Q: What does r²SCAN give for LaNi3PtGa6 in Amm2?
A: The formation energy is -0.6 eV atom⁻¹.

Task: estimate the MS-PBEl result for ZrNbPt12Sb2 in I4/mmm (remark: doubtful: it includes the strain energy of another functional's geometry).
Answer: formation energy -0.5 eV atom⁻¹

Task: estimate the GGA-PBEsol result for NiRuCu3 in Imm2.
Answer: formation energy 0.1 eV atom⁻¹

Q: What does GGA-PBEsol give for SnMg7S6Se2 in P3m1?
A: The formation energy is -1.2 eV atom⁻¹.

Q: What does SevenNet-0 (machine-learned potential) give for CrTl in Fd-3m?
A: The formation energy is 0.8 eV atom⁻¹.

Task: estimate the GGA-PBEsol result for Hf5NbAl2C4 in P3m1.
Answer: formation energy -0.8 eV atom⁻¹

Q: What does LDA give for CoAgInSb in P2/m (remark: doubtful: it includes the strain energy of another functional's geometry)?
A: The formation energy is 0.2 eV atom⁻¹.

Q: What does PBEsol+D3(BJ)-ATM give for Hf3Si2N in P-3m1?
A: The formation energy is -0.9 eV atom⁻¹.

Q: What does HSE06 give for K2YAsO4 in P2/m (remark: doubtful: it includes the strain energy of another functional's geometry)?
A: The formation energy is -1.9 eV atom⁻¹.

Q: What does r²SCAN give for Sr2Cd2As3 in C2/m?
A: The formation energy is -0.9 eV atom⁻¹.

Q: What does revTPSS give for Mg2GeTe4 in I-42m?
A: The formation energy is -0.5 eV atom⁻¹.

Q: What does PET-OMAD-S (machine-learned potential) give for Hf5AlC2 in P-6m2?
A: The formation energy is -0.6 eV atom⁻¹.

Task: estimate the PET-MAD-S 1.6 (machine-learned potential) result for In2AlB2N5 in Cm.
Answer: formation energy -0.5 eV atom⁻¹

Q: What does r2SCAN+rVV10 give for Fe2Ni9Pb in P4/mmm?
A: The formation energy is 0.0 eV atom⁻¹.

Task: estimate the RPA@PBEsol result for VWB4 in Pmma (remark: doubtful: it includes the strain energy of another functional's geometry).
Answer: formation energy -0.4 eV atom⁻¹

Task: estimate the LDA result for Cs2MgSi in Cmcm.
Answer: formation energy -0.1 eV atom⁻¹

Q: What does HSE06 give for CsAgCdTe2 in I-4m2?
A: The formation energy is -0.7 eV atom⁻¹.

Task: estimate the r²SCAN result for C15 YNi2.
Answer: formation energy -0.4 eV atom⁻¹

Q: What does AM05 give for Ba6Bi3S2 in I4/mmm (remark: doubtful: it includes the strain energy of another functional's geometry)?
A: The formation energy is -1.2 eV atom⁻¹.

Q: What does PET-OMat-S (machine-learned potential) give for Cu5WSi4 in P4/mmm?
A: The formation energy is 0.3 eV atom⁻¹.

Task: estimate the r²SCAN result for TaW6Mo in P4/mmm.
Answer: formation energy -0.1 eV atom⁻¹

Q: What does r²SCAN give for NbPd4Au3 in I4/mmm?
A: The formation energy is -0.3 eV atom⁻¹.

Task: estimate the rMS-RPBEl result for Nb3Ru4In in R-3m (remark: doubtful: it includes the strain energy of another functional's geometry).
Answer: formation energy -0.3 eV atom⁻¹

Task: estimate the GGA-PBEsol result for Ti2FeN in R-3m.
Answer: formation energy -1.0 eV atom⁻¹